First-principles data

Q: What does r2SCAN + spin-orbit coupling give for Y2AgP2O in C2/m (remark: The undoped crystal's own electrons and holes change the coefficient by 10 μV/K or more up to 10¹⁹ per cm³ at 300 K, up to 10²⁰ at 600 K and up to 10²⁰ at 900 K, and the second set's often at heavier doping and lower temperature too. Those values, of which some even have their sign reversed, hang on the gap, and on giving electrons and holes the same relaxation time. r2SCAN usually makes a gap too narrow. HSE06 gives these bands a gap of 0.35 eV)?
A: The intrinsic carrier density at 300 K is 1.9e+18 per cm³, the intrinsic carrier density at 600 K is 1.8e+19 per cm³ and the intrinsic carrier density at 900 K is 4.9e+19 per cm³.

Q: What does HSE06 + spin-orbit coupling give for AgP₃Se₆ in C2, no. 5?
A: The intrinsic carrier density at 900 K is 1.6e+16 per cm³.

Task: estimate the r2SCAN + spin-orbit coupling result for La2AgGaS5 in Cmc21 (remark: The undoped crystal's own electrons and holes change the coefficient by 10 μV/K or more up to 10¹⁸ per cm³ at 900 K, and the second set's often at heavier doping and lower temperature too. Those values hang on the gap, and on giving electrons and holes the same relaxation time. r2SCAN usually makes a gap too narrow. HSE06 gives these bands a gap of 2.11 eV).
Answer: intrinsic carrier density at 900 K 4.7e+16 per cm³

Task: estimate the HSE06 + spin-orbit coupling result for CuLaBaSe₂S in Cmcm, no. 63.
Answer: intrinsic carrier density at 900 K 5.6e+14 per cm³

Task: estimate the r2SCAN + spin-orbit coupling result for BaRh2B2 in I4/mmm (remark: The undoped crystal's own electrons and holes change the coefficient by 10 μV/K or more up to 10²¹ per cm³ at 300 K, up to 10²¹ at 600 K and up to 10²¹ at 900 K, and the second set's often at heavier doping and lower temperature too. Those values hang on the overlap, and on giving electrons and holes the same relaxation time. r2SCAN can close a real gap).
Answer: intrinsic carrier density at 300 K 1e+21 per cm³, intrinsic carrier density at 600 K 1.1e+21 per cm³ and intrinsic carrier density at 900 K 1.3e+21 per cm³

Q: What does HSE06 + spin-orbit coupling give for Ag2HgSnS4 in I-42m?
A: The intrinsic carrier density at 600 K is 2e+15 per cm³ and the intrinsic carrier density at 900 K is 9.6e+16 per cm³.

Q: What does r2SCAN + spin-orbit coupling give for Ni2W(CN)8 in I4/mcm (remark: The undoped crystal's own electrons and holes change the coefficient by 10 μV/K or more up to 10¹⁸ per cm³ at 900 K, and the second set's often at heavier doping and lower temperature too. Those values hang on the gap, and on giving electrons and holes the same relaxation time. r2SCAN usually makes a gap too narrow)?
A: The intrinsic carrier density at 600 K is 3.3e+15 per cm³ and the intrinsic carrier density at 900 K is 3.3e+17 per cm³.

Q: What does HSE06 + spin-orbit coupling give for TiKPSe₅ in C2/m, no. 12?
A: The intrinsic carrier density at 900 K is 2e+16 per cm³.

Task: estimate the r2SCAN + spin-orbit coupling result for LaSe₂ (lanthanum diselenide) in P4/nmm, no. 129 (remark: The undoped crystal's own electrons and holes change the coefficient by 10 μV/K or more up to 10²⁰ per cm³ at 300 K, up to 10²¹ at 600 K and up to 10²¹ at 900 K, and the second set's often at heavier doping and lower temperature too. Those values hang on the overlap, and on giving electrons and holes the same relaxation time. r2SCAN can close a real gap).
Answer: intrinsic carrier density at 300 K 3.3e+21 per cm³, intrinsic carrier density at 600 K 3.3e+21 per cm³ and intrinsic carrier density at 900 K 3.4e+21 per cm³

Q: What does HSE06 + spin-orbit coupling give for SnHgCu₂Se₃S in Cm, no. 8?
A: The intrinsic carrier density at 300 K is 1.3e+15 per cm³, the intrinsic carrier density at 600 K is 2.2e+17 per cm³ and the intrinsic carrier density at 900 K is 1.7e+18 per cm³.

Task: estimate the HSE06 + spin-orbit coupling result for PtTiSi in Pnma, no. 62.
Answer: intrinsic carrier density at 300 K 1.1e+20 per cm³, intrinsic carrier density at 600 K 2.2e+20 per cm³ and intrinsic carrier density at 900 K 3.9e+20 per cm³

Task: estimate the r2SCAN + spin-orbit coupling result for Sc₂Te₃ (scandium(III) telluride) in P-31c, no. 163 (remark: The undoped crystal's own electrons and holes change the coefficient by 10 μV/K or more up to 10¹⁸ per cm³ at 300 K, up to 10¹⁹ at 600 K and up to 10²⁰ at 900 K, and the second set's often at heavier doping and lower temperature too. Those values hang on the gap, and on giving electrons and holes the same relaxation time. r2SCAN usually makes a gap too narrow. HSE06 gives these bands a gap of 0.54 eV).
Answer: intrinsic carrier density at 300 K 5.2e+17 per cm³, intrinsic carrier density at 600 K 1e+19 per cm³ and intrinsic carrier density at 900 K 3.6e+19 per cm³

Q: What does HSE06 + spin-orbit coupling give for SnTiS₃ in Pnma, no. 62?
A: The intrinsic carrier density at 600 K is 5.2e+16 per cm³ and the intrinsic carrier density at 900 K is 1.4e+18 per cm³.

Q: What does r2SCAN + spin-orbit coupling give for AlHg₂AgSe₄ in I-42m, no. 121 (remark: The undoped crystal's own electrons and holes change the coefficient by 10 μV/K or more up to 10¹⁹ per cm³ at 600 K and up to 10²⁰ at 900 K, and the second set's often at heavier doping and lower temperature too. Those values, of which some even have their sign reversed, hang on the gap, and on giving electrons and holes the same relaxation time. r2SCAN usually makes a gap too narrow. HSE06 gives these bands a gap of 0.93 eV)?
A: The intrinsic carrier density at 300 K is 2e+15 per cm³, the intrinsic carrier density at 600 K is 3.8e+17 per cm³ and the intrinsic carrier density at 900 K is 2.9e+18 per cm³.

Task: estimate the r2SCAN + spin-orbit coupling result for SnAu₂S₃ in Cmc2₁, no. 36.
Answer: intrinsic carrier density at 900 K 3.7e+16 per cm³

Task: estimate the r2SCAN + spin-orbit coupling result for ullmannite-type IrBiSe (remark: The undoped crystal's own electrons and holes change the coefficient by 10 μV/K or more up to 10¹⁸ per cm³ at 600 K and up to 10¹⁹ at 900 K, and the second set's often at heavier doping and lower temperature too. Those values hang on the gap, and on giving electrons and holes the same relaxation time. r2SCAN usually makes a gap too narrow. HSE06 gives these bands a gap of 1.00 eV).
Answer: intrinsic carrier density at 300 K 1.4e+14 per cm³, intrinsic carrier density at 600 K 2.3e+17 per cm³ and intrinsic carrier density at 900 K 4.3e+18 per cm³

Q: What does HSE06 + spin-orbit coupling give for BiCa₃Sb in Pmmn, no. 59?
A: The intrinsic carrier density at 600 K is 2.3e+16 per cm³ and the intrinsic carrier density at 900 K is 6.6e+17 per cm³.

Task: estimate the r2SCAN + spin-orbit coupling result for Th₃N₄ (thorium(IV) nitride) in R-3m, no. 166.
Answer: intrinsic carrier density at 900 K 1.3e+16 per cm³

Q: What does r2SCAN + spin-orbit coupling give for HgTe in F-43m (remark: The undoped crystal's own electrons and holes change the coefficient by 10 μV/K or more up to 10¹⁹ per cm³ at 300 K, up to 10¹⁹ at 600 K and up to 10²⁰ at 900 K, and the second set's often at heavier doping and lower temperature too. Those values, of which some even have their sign reversed, hang on the gap, and on giving electrons and holes the same relaxation time. r2SCAN can close a real gap. HSE06 gives these bands no gap)?
A: The intrinsic carrier density at 300 K is 2.4e+18 per cm³, the intrinsic carrier density at 600 K is 7.3e+18 per cm³ and the intrinsic carrier density at 900 K is 1.5e+19 per cm³.

Q: What does r2SCAN + spin-orbit coupling give for In₃YS₆ in P2₁/m, no. 11?
A: The intrinsic carrier density at 900 K is 6.5e+15 per cm³.

Task: estimate the r2SCAN + spin-orbit coupling result for Bi₂Ba₃O₆ in I4/mmm, no. 139 (remark: The undoped crystal's own electrons and holes change the coefficient by 10 μV/K or more up to 10¹⁸ per cm³ at 600 K and up to 10¹⁹ at 900 K, and the second set's often at heavier doping and lower temperature too. Those values hang on the gap, and on giving electrons and holes the same relaxation time. r2SCAN usually makes a gap too narrow. HSE06 gives these bands a gap of 1.01 eV).
Answer: intrinsic carrier density at 600 K 2e+17 per cm³ and intrinsic carrier density at 900 K 2.7e+18 per cm³

Task: estimate the r2SCAN + spin-orbit coupling result for IrBiAs in P21/c (remark: The undoped crystal's own electrons and holes change the coefficient by 10 μV/K or more up to 10¹⁸ per cm³ at 300 K, up to 10²⁰ at 600 K and up to 10²⁰ at 900 K, and the second set's often at heavier doping and lower temperature too. Those values hang on the gap, and on giving electrons and holes the same relaxation time. r2SCAN usually makes a gap too narrow. HSE06 gives these bands a gap of 0.35 eV).
Answer: intrinsic carrier density at 300 K 1.1e+18 per cm³, intrinsic carrier density at 600 K 1.3e+19 per cm³ and intrinsic carrier density at 900 K 4.4e+19 per cm³

Task: estimate the r2SCAN + spin-orbit coupling result for Cd₄TeSe₂S in I-42m, no. 121 (remark: The undoped crystal's own electrons and holes change the coefficient by 10 μV/K or more up to 10¹⁸ per cm³ at 900 K, and the second set's often at heavier doping and lower temperature too. Those values hang on the gap, and on giving electrons and holes the same relaxation time. r2SCAN usually makes a gap too narrow. HSE06 gives these bands a gap of 1.43 eV).
Answer: intrinsic carrier density at 600 K 7.6e+14 per cm³ and intrinsic carrier density at 900 K 4.3e+16 per cm³

Q: What does HSE06 + spin-orbit coupling give for PtPd₃S₄ in P4₂/m, no. 84?
A: The intrinsic carrier density at 600 K is 6.7e+16 per cm³ and the intrinsic carrier density at 900 K is 1.5e+18 per cm³.